When a surface Mo atom (bonded to O and 10 Mo, and to O and C of the adsorbate; 1.1 Å below the adsorbate-free surface's top heavy atom) beside reacted tricarbonyl(1,3-cyclohexadiene)ruthenium (split into C8H8O2Ru (on Mo and O) and CO (on Mo)) on Mo(110) with half a monolayer of O adsorbed at three-fold hollows in a (2×1) pattern (coverage 0.89 per nm²) is calculated with r2SCAN on r2SCAN+rVV10 geometries (remark: other products may be lower), the net Bader charge of the molybdenum atom in the ground state is 0.58 e and the Bader charge on Mo in the core-hole state, including the charge of the hole is 0.14 e.